When RbNiBiF6 [P3] is calculated with r²SCAN+rVV10 (remark: doubtful: it relaxed to a cell whose proportions differ from the given one's by over 8%), the net magnetic moment μ is 0.22 μB per atom.

When K2Li2ZrSe4 [C2/m] is calculated with r²SCAN+D3(BJ)-ATM, the cell volume per atom is 24.0 Å^3/atom.

When Ga2SiSe [I-42d] (under biaxial strain of +1% in the (100) plane) is calculated with r²SCAN, the static dielectric constant κ is 14.5.

We ran HSE on In4Al3As2P5 [R3m] and found that its cell volume per atom is 24.1 Å^3/atom.

When Ga4SnSb2Te [I-42m] (pressure: 8 GPa) is calculated with GGA-PBEsol, the calculated band-gap energy is 0.55 eV.

We ran r²SCAN on BaCu2In [R-3m] (same cell size and shape as BaPt2In) and found that its intrinsic resistivity at 300 K is 34.3 μΩ cm.

When CaPtN [P4_2/mmc] (under biaxial strain of +4.5% in the (110) plane) is calculated with r²SCAN, the cell volume per atom is 17.6 Å^3/atom.

When Cd2AgGaTe4 [I-42m] is calculated with HSE, the calculated smallest direct gap is 1.344 eV.

We ran rVV10 on Hf2PtS3Se3 [P3m1] and found that its volumetric mass density is 7.125 g/cm^3, its average nearest-neighbor distance ⟨dNN⟩ is 2.583 Å, its cell parameter a is 3.706 Å, its lattice parameter c is 17.34 Å and its average of the 6 shortest interatomic distances from the Pt site is 2.453 Å.

When GaAlBP3 [P3m1] is calculated with rSCAN, the cell volume per atom is 17.6 Å^3/atom.

We ran GGA-PBEsol on CaYCd2 [Fm-3m] and found that its intrinsic resistivity at 300 K is 20.8 μΩ cm.

We ran r²SCAN on Ca2CdO3 [Immm] and found that its cell parameter a is 3.244 Å, its unit-cell parameter b is 4.079 Å, its lattice parameter c is 12.99 Å, its volumetric mass density is 4.647 g/cm^3 and its average nearest-neighbor distance ⟨dNN⟩ is 2.161 Å.